We ran transition-state theory with Eckart tunneling on ωB97M-V//ωB97X-D3(BJ) on the gas-phase formation of NiHCl and SiCl(CH3)3 from NiCl2 and SiH(CH3)3 via ligand exchange (remark: not checked against measurements) and found that its log₁₀ reaction probability per collision (100 °C, high-pressure limit) is -9.0, its log₁₀ reaction probability per collision (200 °C, high-pressure limit) is -8.0, its log₁₀ reaction probability per collision (300 °C, high-pressure limit) is -7.4 and its log₁₀ reaction probability per collision (400 °C, high-pressure limit) is -6.9. When an N atom (bonded to 3 C and Al) of intact adsorbed AlH3(NMe3) on uncovered (111) face of copper (at a coverage of 1.14/nm²) is calculated with RPBE ΔSCF on r2SCAN+rVV10 geometries (remark: its lab check passed, but had no case like this; at best metastable, as a reacted form is lower; the hole is probably overscreened in this small cell), the N 1s core-level binding energy relative to EF (calibrated against one experimental peak) is 401.49 eV. When a substitutional Rh impurity at a lattice site 2.2 Å beneath the (110) surface of W is calculated with RPBE on rescaled rev-vdW-DF2 geometries (remark: the same calculation in rev-vdW-DF2 missed its lab check on pure metals), the substitution energy E_sub (Rh on the W site, elemental solid reference states) is 0.78 eV and the segregation energy relative to the equivalent site 4.4 Å below the surface (negative if this site is favored) is -0.03 eV. We ran r2SCAN on r2SCAN+rVV10 geometries on a surface O atom (bonded to 3 Hf, and to Ge of the adsorbate; 1.4 Å below the adsorbate-free surface's top heavy atom) beside reacted GeCl4 (split into Cl3Ge (on Hf and O) and Cl (on Hf)) on hydroxylated m-HfO2(-111) with terminal and bridging OH coverages of 2.3 and 2.3 nm⁻² (at a coverage of 0.76/nm²) (remark: other products may be lower) and found that its ground-state partial charge on O from Bader analysis is -1.35 e and its Bader charge on core-ionised O, counting the hole's positive charge is -0.83 e. We ran optB88-vdW//rev-vdW-DF2 on the reaction Ru(C6H6)(tmm)* → Ru(cyclo[CCHCHCHCHCH])(tmm)* + H* on Ru(0001) precovered with 7.5 CO per nm² (1.59 nm² cell, tmm: trimethylenemethane) (remark: the same calculation in rev-vdW-DF2 missed its lab check on clean surfaces' barriers; any barrier to entering the layer is left out) and found that its ETS − E(gas-phase reactant) is -0.81 eV. We ran RPBE//rev-vdW-DF2 on SiH3Cl adsorbed on Si-terminated NbSi2(10-12) precovered with 5.2 I per nm² (1.53 nm² surface supercell) (remark: the same calculation in rev-vdW-DF2 missed its lab check on clean surfaces) and found that its binding energy to the surface (negative if bound) is 0.29 eV. When 6-layer WS2 in AbA BcB AbA CaC AbA BcB stacking (stacking notation starts at the bottom, capitals mark anions) is calculated with optB86b-vdW (remark: not checked against measurements; this method probably binds layers somewhat too strongly), the per-interface interlayer cohesive energy is 25.14 meV Å⁻². We ran rev-vdW-DF2 on an ordered monolayer of the carboxylic acid C13H10O2 (R-COOH → RCOO* + H*, R = biphenyl-4-yl, H* on a surface anion) on adsorbate-free rutile-type TiO2(110) (grafting density 3.49 molecules/nm², 2 per simulation cell) (remark: this kind of calculation missed its lab check; sensitive to the slab's thickness; such tilts were far too large) and found that its average inclination of the tails to the substrate normal is 37 °. When Ga on Ta's site in amorphous TaB2 (mean over sites) is calculated with PBEsol on r2SCAN geometries (remark: not checked against measurements; a learned potential made the glass; only 1 site gave a value; sites were chosen for an easy hop of the host's atom), the vacancy-mechanism activation energy referenced to Ta self-diffusion, ΔEm − Eb with Eb positive for attraction is -2.19 eV. When a surface Ga atom (bonded to 3 As, and to P of the adsorbate; 0.5 Å below the adsorbate-free surface's top heavy atom) beside intact adsorbed PH3 on clean (110) surface of GaAs (at a coverage of 0.74/nm²) is calculated with r2SCAN on r2SCAN+rVV10 geometries, the ground-state partial charge on Ga from Bader analysis is 0.69 e and the Bader charge on core-ionised Ga, counting the hole's positive charge is 0.63 e. We ran RPBE on r2SCAN geometries on a Mg_i center in dimolybdenum carbide (Pbcn) (remark: not checked against measurements) and found that its E_sol(Mg) vs. bulk Mg is 5.69 eV. When a bilayer of GaSe-type GaInS2 (S-Ga-In-S from the bottom) on PtSe2 in AbC AbbA stacking (registry given bottom first, anions in caps, strained to a shared lattice constant a) is calculated with rev-vdW-DF2 (remark: not checked against measurements), the dipole potential step (upper vacuum relative to lower vacuum) is -225.3 mV, the interlayer shear frequency ωS in the rigid-layer model is 18.6 cm-1 and the rigid-layer compressional mode frequency is 24.0 cm-1. When an ordered monolayer of the carboxylic acid C13H23F3O2 (R-COOH → RCOO* + ½ H2, R = 12,12,12-trifluorododecyl) on clean Pt(111) single-crystal surface (grafting density 3.75 molecules/nm², 1 per simulation cell) is calculated with rev-vdW-DF2, the number of gauche defects in the chains is 0 per cell, the average number of molecule–surface bonds is 2 per molecule and the average adsorbate–substrate bond length d(O–Pt) is 2.12 Å. When the elementary step SiH3CH3* → CH3* + SiH3* on the Ni/Si termination of NiSi(111) in the presence of 2.6 preadsorbed Si atoms/nm² (1.16 nm² surface supercell) is calculated with r2SCAN+rVV10//rev-vdW-DF2 (remark: the same calculation in rev-vdW-DF2 missed its lab check on clean surfaces' barriers; the clean surface was searched harder than the layer; it binds differently on the clean surface), the TS energy shift, covered minus clean surface, gas-referenced is 0.25 eV. When a Pd_i center in paratellurite (tellurium dioxide) (Δμi = 0 for all elements, relative to the elemental phases) is calculated with rev-vdW-DF2 with HSE06 band edges (remark: a lower state may be missing; not checked against measurements), the formation energy ΔEf with the Fermi level at the center of the bandgap is 2.34 eV and the preferred defect charge q with the electron chemical potential at mid-gap is 0.00 e. We ran DFT-r2SCAN on an O atom (neighbours Ga at 1.86 Å (which has 4 O), Ga at 2.00 Å (5 O), Ga at 2.05 Å (5 O), In at 2.42 Å (6 O); 2.88 Å from the defect) at interstitial H (charge -1; as H on metal; nearest metals Ga at 1.9 Å, In at 1.9 Å, Ga at 3.0 Å, Ga at 3.2 Å and Ga at 3.5 Å) in amorphous In-Ga oxide (In:Ga = 1:5) (remark: not checked against measurements; a learned potential made the glass; usually not the lowest form at this charge; without the cell's charged background, about 0.2 eV higher per unit of positive charge; with the core hole its sign may differ) and found that its initial-state ΔBE(O 1s) vs. the O mean in the defect-free film is 0.73 eV and its O 1s BE shift (initial state only, same atom, defective minus pristine) is 0.78 eV. We ran r2SCAN+rVV10 on the etch step (*O)2Si(OH)2 + H2O(g) + H2O(g) → (*O)Si(OH)3 + *OH + H2O(g) (H2O breaking the Si-O back bond, with a second H2O as the proton's relay; once the site has reacted with 1 H2O) on amorphous SiO2 with 1.4 × 10¹⁴ free OH groups/cm² (four-coordinate Si site, Si-O = 1.61/1.62/1.63/1.63 Å in the initial state, 1.63 Å bond dissociates, 1.45 nm² periodic cell) (remark: not checked against measurements; one patch of a glass that a learned potential made; one site of one small amorphous model; the surface is metastable, as it has a lower form) and found that its energy of co-adsorption of both molecules prior to reaction (exothermic negative) is -1.40 eV, its E(separated products) − E(separated reactants) is -0.21 eV, its net energy change from separated reactants to separated products at the best site located is -0.42 eV and its energy change on forming the adsorbed products from the separated reactants is -0.71 eV. We ran r2SCAN+rVV10 on the band of the symmetric Si-Cl stretch of Cl bonded to Si (one mode per cell) at the reacting site after the step SiH2Cl2(g) → SiHCl2* + H* (at the two atoms of one dimer (bare Ge and bare Ge)) on clean (2 × 1) Ge(001) surface (2.6 nm² supercell) (remark: not checked against measurements; the product may have lower forms) and found that its IR intensity per cell from the dynamic dipole normal to the surface is 38 km/mol. We ran DFT-HSE06 on an Au_Mg center in rutile magnesium fluoride (P4_2/mnm) (remark: a further charge may be stable) and found that its lowest thermodynamically stable charge state is -3 e. We ran r2SCAN+rVV10 on polar orthorhombic (Pca21) HfO2 with Gd on 6.25% of the cation sites and compensating vacancies on 1.56% of the O sites (film orientation (111), biaxial strain +2%, one Hf30Gd2O63 SQS, switching path: uniform, via Pbcm, oxygen through the cation planes) (remark: 4f levels left out) and found that its volume per cation at the transition state is 33.77 Å^3 and its calculated bandgap energy (at the transition state) is 3.93 eV. When an Al_C-Be_C pair in diamond (carbon) (charge +1, spin 1, about C3v symmetry, nucleus: Al with 1 Be at 1.94 Å and 6 C at 1.96 to 2.14 Å, part of the defect, 1.96 Å from the atom with the most spin) is calculated with DFT-HSE06, the e²qQ/h of ²⁷Al is -7.41 MHz, the EFG asymmetry parameter η is 0.00, the spin-up minus spin-down electron count in the atom's Voronoi cell is 0.092 electrons, the net s-electron spin within the atom's projector augmented-wave sphere is -0.014 electrons, the net p-electron spin within the atom's projector augmented-wave sphere is 0.045 electrons and the d-orbital spin population in the atom's PAW sphere is 0.062 electrons. When the band of the bend of PH bonded to Ga, In and P (the higher in wavenumber of 2 such; one mode per cell) at the reacting site before the step Zn(CH3)2(g) + H* → ZnCH3* + CH4(g) (at a surface P atom; with one H on each dimer) on In0.5Ga0.5P(001)-(2×2) surface covered by H (1.3 nm² supercell) is calculated with DFT-PBEsol (remark: not checked against measurements; rough, from few k-points), the IR band intensity per simulation cell (sum over both field directions parallel to the surface) is 110 km/mol. We ran PBE0-D3(BJ)//ωB97X-D3(BJ) on the gas-phase reaction TiCl3F + HF → TiCl2F2 + HCl (remark: the same calculation in ωB97M-V missed its lab check on activation energies) and found that its singlet TS enthalpy relative to isolated reactants (T = 298 K) is 23.6 kJ/mol. We ran RPBE on a Si dangling bond (backed by three Si, a centre of the Pb family) near the interface of SiO2/Si(001) (0.9 Å into the Si from interface 1, total charge 0, reaction: Si-F + H2O → Si-OH + HF) (remark: one path at one site in one model; the reactants have a lower arrangement; not checked against measurements) and found that its Ea,fwd is 0.72 eV. When the Ru(C2H4)Cl3* fragmentation step giving RuCl3* + C2H4* on a RuAl(110) slab with an Al/Ru mixed termination is calculated with RPBE//rev-vdW-DF2 (remark: the top lies below the separated reactants or products), the activation energy (Ea) relative to the adsorbed reactant state is 0.15 eV. We ran RPBE//rev-vdW-DF2 on the CHCHC* fragmentation step giving CHC* + CH* on a Ti5Si3(0001) slab with an Si/Ti mixed termination (remark: not checked against measurements; the program warned about an electronic state) and found that its surface reaction energy ΔE, each adsorbate in its own cell is -0.77 eV. When an Os_In center in bixbyite indium oxide (Ia-3) (charge +2, spin 3/2, on the In site with 6 O at a mean 2.18 Å, about S6 symmetry, nucleus: Os with 6 O at 1.97 to 1.98 Å, part of the defect and with the most spin) is calculated with DD-PBE0 on HSE06 geometries (remark: transition-metal guests' couplings missed their lab check; much of the isotropic part may be the PAW potential's error; the PAW potential made test molecules' isotropic parts too large; the orbital term is left out, and may be large; the isotropic part lacks core polarization), the ¹⁸⁹Os HFC constant a_iso is -306 MHz. We ran DFT-HSE06 on an Al_Zr-Sc_Zr pair in baddeleyite (zirconia) (charge -1, spin 1/2, about C1 symmetry, nucleus: Sc with 7 O at 2.06 to 2.37 Å, part of the defect, 2.37 Å from the atom with the most spin) (remark: not checked against measurements; this charge is never the stable one) and found that its e²qQ/h of ⁴⁵Sc is -18.1 MHz and its EFG asymmetry parameter η is 0.82. We ran HISS on the complex of a regular Ge–Ge bond and added H close to the Ge(001)–GeO2 interface (structural model 2) (in the germanium, 0.0 Å away from interface 1) (remark: one site in one model; one charge is only metastable; the passivant doesn't stay bonded at the defect; the same calculation in HSE06 missed its lab check) and found that its energy of the +1/0 charge transition level above the valence-band maximum of germanium is 1.92 eV and its energy of the +1/-1 charge transition level above the valence-band maximum of germanium is 1.14 eV. We ran DFT-HSE06 on a Si dangling bond (backed by one Ge, one O and one Si) near the interface of HfO2/SiO2 on Si0.5Ge0.5(001) strained to Si (0.4 Å into the Si0.5Ge0.5 from interface 4, the lower (001) face of Si0.5Ge0.5 against SiO2, total charge 0, reaction: Si• + HF → Si-F + H) (remark: one path at one site in one model; not checked against measurements) and found that its reaction energy referenced to isolated reactants, with the products fully separated is -0.28 eV. We ran LAK on r2SCAN geometries on an O atom (bonded to 2 Ga and 1 Zn; 3.13 Å from the defect) at interstitial H (charge -1; as H on metal; nearest metals Zn at 1.6 Å, Zn at 2.0 Å, Zn at 2.7 Å, Zn at 2.9 Å and Zn at 3.0 Å) in amorphous Ga-Zn-O with Ga:Zn = 1:2 (remark: such values missed their lab check; a learned potential made the glass; usually not the lowest form at this charge; includes a lasting rearrangement of the glass) and found that its ¹⁷O QCC (C_Q) is 4.65 MHz. We ran HSE06+D3(BJ)//r2SCAN+rVV10 on an adsorbed Rh6 cluster on otherwise adsorbate-free wurtzite ZnO(10-10) (most stable configuration found, no reaction with the surface) (remark: the same calculation in r2SCAN+rVV10 missed its lab check; the intact adatom is only metastable; rests on an intact structure that is metastable against reacting with the surface; the program warned about an electronic state) and found that its island binding energy per atom with respect to well-separated adatoms (> 0 if bound) is 1.19 eV.